DFT results

According to r2SCAN, a Lu-for-Y substitution in cubic Laves phase yttrium dialuminide (1 of 8 replaced) (remark: doubtful) has a density of states N(E) averaged over approximately EF ± 0.4 eV of 0.452 states/eV per atom.
According to PBE, an Al-for-Pb substitution in PbSi5 (#156) (1 of 4 replaced) has a density of states N(E) averaged over approximately EF ± 0.4 eV of 0.113 states/eV per atom.
At the PBEsol level, a neutral Os vacancy in B2 TiOs (Pm-3m) (32-atom cell) shows a density of states N(E) averaged over approximately EF ± 0.4 eV of 0.296 states/eV per atom.
According to PBEsol, a neutral Al-site vacancy in Ti4InAlC2 (#187) (32-atom supercell at -1.5% (0001) epitaxial strain) has a density of states N(E) averaged over approximately EF ± 0.4 eV of 0.505 states/eV per atom.
At the optB86b-vdW level, Sr2Cu3O4Br2 (#139) (remark: doubtful) shows a density of states N(E) averaged over approximately EF ± 0.4 eV of 0.244 states/eV per atom and a largest single-site spin moment (m_max) of 0.483 Bohr magnetons.
According to LDA, a neutral Ba-site vacancy in BaSrPt2As2 (#164) (24 atoms/cell) (remark: doubtful) has a density of states N(E) averaged over approximately EF ± 0.4 eV of 0.627 states/eV per atom.
At the PBEsol level, a neutral Ta-site vacancy in TiTaCN (#160) (28 atoms/cell) shows a density of states N(E) averaged over approximately EF ± 0.4 eV of 0.272 states/eV per atom.
According to LDA, TaFeP (#62) has a density of states N(E) averaged over approximately EF ± 0.4 eV of 0.440 states/eV per atom.